## orthorhombic-II HfO2, uniaxially strained by +1% along [010]
LDA (VWN) results
calculated band gap: 3.43 eV
expt.: HfO2 (phase not stated): band gap 6.0 eV (gate dielectric)

## FePSe in P21/c, +1.5% uniaxial strain along [001], other dimensions held
PBEsol results
calculated band gap: 0.23 eV

## Li2FeBr5 (lithium iron bromide) in Cm, monoclinic
HSE06 results
calculated band gap: 2.26 eV

## C8H12 in C2/c, monoclinic, P = 4 GPa
HISS results
calculated band gap: 7.93 eV

## NaAu3ZrTe4 (sodium gold zirconium telluride) in P-43m, cubic
r²SCAN results
calculated band gap: 0.84 eV

## C6H12N2PdS4 in P-1, at 4.5 GPa
r²SCAN+D3(BJ) results
calculated band gap: 2.16 eV

## La4PdO7 (lanthanum palladium oxide) in C2/m, monoclinic, uniaxially strained by -0.5% along [001]
HSE06 results
calculated band gap: 2.22 eV

## C8H10BrNO in P-1, triclinic
r²SCAN+D3(BJ)-ATM results
calculated band gap: 2.84 eV

## Ta2Sn2S7Se in P3m1, +1.5% shear strain between [11-20] and [1-100]
HSE06 results
calculated band gap: 0.00 eV

## ZrCoNi intermetallic in Cmcm, orthorhombic, with the lattice vectors of TaCoNi
optB88-vdW results
calculated band gap: 0.00 eV

## PtCo3Al4 intermetallic in Im-3m, cubic
PBEsol+SOC results
calculated band gap: 0.00 eV

## C2H6Zn in P21/c
rVV10 results
calculated band gap: 4.13 eV

## Pb2ScBiO6 (lead scandium bismuth oxide) in R-3, rhombohedral, +1.5% strain along [0001], no Poisson relaxation
HSE12 results
calculated band gap: 3.14 eV

## Sc4RuCo intermetallic in I422, tetragonal, P = 6 GPa
HSE06 results
calculated band gap: 0.00 eV

## ordered Pt2AgIn0.5Ga0.5 in P4/mmm, tetragonal
r²SCAN results
calculated band gap: 0.00 eV

## Sc3Co4Zn intermetallic in R-3m, rhombohedral
MS1 results
calculated band gap: 0.00 eV